Simulation summary

DFT-HSE06 run on zinc-blende ZnTe, Ga atom occupying a Zn lattice site, charge state +1 finished: interatomic separation r(Ga-Te) for the 4 Te atoms closest to Ga = 2.65 Å, Ga–Te stretching force constant for the 4 nearest Te neighbors = 4.6 eV/Å²